Computed values

DFT (PBEsol) predicts that a neutral Y vacancy in YRh2As2 [P4/nmm] (30-atom cell) has a density of states within about 0.4 eV of the Fermi level of 0.571 states/eV per atom.

DFT-LDA gives a neutral N interstitial in Sr-Mg-Zn compound SrMg8Zn4 [I4/mmm] (52-atom cell) a density of states within about 0.4 eV of the Fermi level of 0.401 states/eV per atom.

AM05 predicts that a neutral Ru-on-Al antisite defect in W-Ru-Al compound WRu2Al [Fm-3m] (32-atom cell) has a density of states within about 0.4 eV of the Fermi level of 0.812 states/eV per atom.

DFT (PBEsol) predicts that Sn substituting for In in lanthanum rhodium indium silicide La3RhIn3Si2 [P31m] (1 in 9) has a density of states within about 0.4 eV of the Fermi level of 0.465 states/eV per atom.

HSE06 hybrid DFT predicts that Au substituting for W in WP2 [Cmc21] (25% Au) has a density of states within about 0.4 eV of the Fermi level of 0.232 states/eV per atom.

DFT-LDA predicts that Sn2SSeTe2 [C2/m] has a density of states within about 0.4 eV of the Fermi level of 0.322 states/eV per atom.

r2SCAN meta-GGA predicts that CoNi2Au3Sn6 [C2/m] has a density of states within about 0.4 eV of the Fermi level of 0.455 states/eV per atom.

r2SCAN meta-GGA predicts that the Mg-La-Zn compound Mg8LaZn4 [I4/mmm] (remark: doubtful) has a density of states within about 0.4 eV of the Fermi level of 0.326 states/eV per atom.

DFT (PBEsol) gives Y substituting for Sr (9-fold site) in strontium niobium oxide Sr4Nb3O10 [I4/mmm] (1 in 8) a density of states within about 0.4 eV of the Fermi level of 0.277 states/eV per atom.

DFT-LDA predicts that the palladium germanide Pd4Ge [Cmmm] has a density of states within about 0.4 eV of the Fermi level of 0.508 states/eV per atom.

HSE06 hybrid DFT gives Sn substituting for In (site 3 of 3) in Ca-In-Ga compound Ca2In8Ga [Cmmm] (1 in 24) a density of states within about 0.4 eV of the Fermi level of 0.392 states/eV per atom.

AM05 predicts that the La-Ag-Al compound La2AgAl7 [P-4m2] has a density of states within about 0.4 eV of the Fermi level of 0.376 states/eV per atom.

r2SCAN meta-GGA predicts that Sn substituting for Al in cobalt aluminum silicide Co3Al2Si [P4/mmm] (1 in 8) has a density of states within about 0.4 eV of the Fermi level of 0.298 states/eV per atom, a spin polarisation near the Fermi level of 42.81 %, a net spin moment of the cell of 6.851 μB and a largest spin moment on one atom of 0.737 μB.

r2SCAN meta-GGA predicts that Ni substituting for Ta in tantalum disilicide [P3212] (1 in 9) has a density of states within about 0.4 eV of the Fermi level of 0.296 states/eV per atom.

r2SCAN+D3(BJ)-ATM+SOC gives the barium rhodium silicide BaRh6Si4 [P-6m2] a density of states within about 0.4 eV of the Fermi level of 0.343 states/eV per atom.

r2SCAN+rVV10 predicts that Pb substituting for Sn (site 2 of 2) in Sn3Ge2Se10 [P-3m1] (1 in 9) has a density of states within about 0.4 eV of the Fermi level of 0.326 states/eV per atom.

rVV10 predicts that Pt substituting for In in rock salt indium phosphide [Fm-3m] (1 in 16) has a density of states within about 0.4 eV of the Fermi level of 0.458 states/eV per atom.

optB86b-vdW predicts that the Pt-Ni-Cu-Al compound PtNi2CuAl4 [P4mm] has a density of states within about 0.4 eV of the Fermi level of 0.345 states/eV per atom.

DFT (PBEsol) gives Al substituting for Pt in Co-Pt-Cu compound CoPtCu2 [P4mm] (1 in 8) a density of states within about 0.4 eV of the Fermi level of 0.787 states/eV per atom, a spin polarisation near the Fermi level of -49.89 %, a net spin moment of the cell of 13.89 μB and a largest spin moment on one atom of 1.650 μB.

optB88-vdW gives Fe substituting for Ru in Mo2RuAl5 [P4/mmm] (1 in 4) a density of states within about 0.4 eV of the Fermi level of 0.664 states/eV per atom, a spin polarisation near the Fermi level of -0.77 % and a largest spin moment on one atom of 1.936 μB.

HSE06 hybrid DFT predicts that Zr2Hf5C3N4 [Cm] has a density of states within about 0.4 eV of the Fermi level of 0.197 states/eV per atom.

MN15-L predicts that hexagonal dichromium nitride has a density of states within about 0.4 eV of the Fermi level of 1.000 states/eV per atom.

EV93 predicts that a neutral H interstitial in Al3N2As [P63mc] (48-atom cell) has a density of states within about 0.4 eV of the Fermi level of 0.072 states/eV per atom.

rVV10 gives a neutral vacancy on the Se sublattice (site 2 of 9) in Pt5Se9Te [P1] (30-atom cell) a density of states within about 0.4 eV of the Fermi level of 0.340 states/eV per atom.

HISS gives Lu substituting for Ta in ditantalum silicide [I4/mcm] (1 in 16) a density of states within about 0.4 eV of the Fermi level of 0.404 states/eV per atom.

rev-vdW-DF2 gives Co7Ge3Si [P3m1] a density of states within about 0.4 eV of the Fermi level of 1.165 states/eV per atom, a spin polarisation near the Fermi level of -19.12 % and a largest spin moment on one atom of 0.825 μB.

DFT-LDA gives VMo2TaS8 [Pmm2] a density of states within about 0.4 eV of the Fermi level of 0.536 states/eV per atom.

DFT (PBEsol) gives Cu substituting for Rh in Sr-Rh-Bi compound Sr3Rh4Bi4 [I-42m] (1 in 12) a density of states within about 0.4 eV of the Fermi level of 0.759 states/eV per atom, a net spin moment of the cell of 0.000 μB and a largest spin moment on one atom of 0.000 μB.

r2SCAN meta-GGA gives a neutral vacancy on the Pd sublattice (site 3 of 4) in Mg-Mo-Pd compound Mg2MoPd9 [P4/mmm] (48-atom cell) a density of states within about 0.4 eV of the Fermi level of 0.707 states/eV per atom.

r2SCAN+SOC gives the Ag-In-Ga compound Ag9In2Ga [P4/mmm] a density of states within about 0.4 eV of the Fermi level of 0.312 states/eV per atom.

DFT (PBEsol) predicts that Sc6Zn5Si [Cmmm] has a density of states within about 0.4 eV of the Fermi level of 0.726 states/eV per atom.

HSE06 hybrid DFT predicts that the Au-Ag-In-Sn compound Au2Ag7InSn2 [Amm2] has a density of states within about 0.4 eV of the Fermi level of 0.273 states/eV per atom.